zinc blende ZnTe by r2SCAN+rVV10 → max(⟨me*⟩, ⟨mh*⟩) 0.49 m0
Rb2CdCl2F2 [I4/mmm] by HSE06 hybrid DFT → computed bandgap energy 5.4 eV
tetragonal CdIn₂Se₄ [I4̄2m, #121] by r2SCAN+rVV10 → volume per atom 28 Å³/atom
tetragonal NaInTe₂ [I4/mcm, #140] by r2SCAN+rVV10 with independent particles and HSE06's gap, where absorption reaches 1 per μm (remark: by direct transitions alone, 1.00 eV above the indirect gap) → photon energy at which the absorption coefficient reaches 1 μm⁻¹ 2.35 eV
LiRaF3 [P63/mmc] by HSE06 hybrid DFT → ΔEf -3.5 eV atom⁻¹
orthorhombic Cs₂AgAlP₂ [Ibam, #72] by r2SCAN+rVV10 → D_calc 4.78 g/cm3, ΔE vs. competing phases 49 meV atom⁻¹, E_coh per atom 3.16 eV atom⁻¹
cubic Ba₂ZnH₆ [Fm3̄m, #225], gap: own, wavelength: 589, thickness: 500 by an independent-particle absorption spectrum (r2SCAN, shifted to LDA's gap) → computed optical absorption edge minus bandgap 0.26 eV, polarization anisotropy of the absorption onset 0.00 eV, absorption coefficient at 589 nm 4.10 per μm, maximum theoretical power conversion efficiency (PCE) of a solar absorber layer 500 nm thick 23.2 %
tetragonal YAgSe₂ [I4₁/amd, #141] by HSE06 hybrid DFT → net spin moment 0.0 μB/atom
Cs2Au2P2S6 [C2/m] by r2SCAN+rVV10 → effective hole mass mh* along the direction of largest mass 6.67 m0, splitting between the top two valence bands at the VBM 0.37 eV, smallest vertical gap to the next band up among states near the conduction band edge 0.60 eV, smallest energy separation to the next band among states near the valence band maximum 0.16 eV, max(⟨me*⟩, ⟨mh*⟩) 1.62 m0
tetragonal K₂GeSiSe₄ [I4̄2m, #121] by r2SCAN+rVV10 → volume per atom 27 Å³/atom
Hf3Zr9O4 [R32] by r2SCAN+rVV10 → degree of current spin polarization (negative when minority-spin dominated) 0.0 %, root-mean-square band velocity at EF 2.42 10⁵ m/s, lowest Drude plasma frequency in any crystal direction 1.36 eV, product of bulk resistivity and electron mean free path 45.4 10⁻¹⁶ Ω m², ρ0λ along the optimal transport axis 29.1 10⁻¹⁶ Ω m², product of bulk resistivity and mean free path along the least favourable axis 63.1 10⁻¹⁶ Ω m²
orthorhombic Na₅InO₄ [Pmmn, #59] by r2SCAN meta-GGA → net spin moment 0.0 μB/atom
monoclinic Y₄Ru₂Te₃ [C2/m, #12] by r2SCAN meta-GGA → root-mean-square band velocity at EF 4.19 10⁵ m/s, intermediate-to-minimum plasma frequency ratio 3.0
Ga2Al(AsO4)3 [C2] by HSE06 hybrid DFT → volume per atom 17 Å³/atom
Li2AgBr2Cl [P-3m1] by PBEsol, Reuss's bound at 300 K → bulk modulus in the Reuss approximation at 300 K calculated with the PBEsol functional 28.8 GPa
NaAlO2 [P4/nmm] by r2SCAN meta-GGA → ion-clamped dielectric constant 2.57, lowest zone-centre optical mode frequency 156 cm⁻¹, highest Γ-point phonon frequency including LO–TO splitting 975 cm⁻¹, summed width of the hyperbolic frequency windows 421 cm⁻¹